{"formula": "LiNaSe", "sg": "No. 216", "xc": "PBE", "electron band mass [m0]": 0.26}
{"formula": "ordered Na0.4Li0.6F", "sg": "No. 139", "xc": "PW91", "electron band mass [m0]": 0.80}
{"formula": "Ga8Se5S3", "sg": "P3m1", "xc": "LDA", "electron band mass [m0]": 0.12}
{"formula": "HfTi3O8", "sg": "P2/m", "case": "-1% biaxial strain in the (100) plane", "xc": "PBE+U", "remark": "doubtful", "electron band mass [m0]": 0.82}
{"formula": "Al2GaN3", "sg": "No. 156", "xc": "PBE", "electron band mass [m0]": 0.27}
{"formula": "ordered Ge1.5Si1.5N4", "sg": "No. 146", "xc": "PBE+D3", "electron band mass [m0]": 0.34}
{"formula": "BiO8Sc2Ta", "sg": "No. 82", "case": "keeping the Sc2TaNbO8 lattice", "xc": "vdW-DF2", "electron band mass [m0]": 1.45}
{"formula": "SSeSn", "case": "2D form, biaxially strained in plane by +1.5%", "xc": "PBEsol+SOC", "electron band mass [m0]": 0.36}
{"formula": "K2Se3 (potassium triselenide)", "sg": "No. 36", "case": "ε_biax = -2% in the (010) plane", "xc": "PBE", "electron band mass [m0]": 0.54}
{"formula": "Ga2InO6Y", "sg": "No. 8", "case": "+2.4% strain applied along the [100] axis", "xc": "PBE", "electron band mass [m0]": 0.27}
{"formula": "orthorhombic ruthenium sesquisilicide", "case": "+5.4% shear, axes [001] and [100]", "xc": "PBEsol", "electron band mass [m0]": 1.34, "measured": "unstrained Ru2Si3 (orthorhombic, Pbcn): electron mass = 3.9 m_e (derived from temperature dependence of transport, Hall mobility and Seebeck)"}
{"formula": "WMoS4", "sg": "Pmma", "case": "at 4 GPa", "xc": "PBE+D3(BJ)", "electron band mass [m0]": 0.55}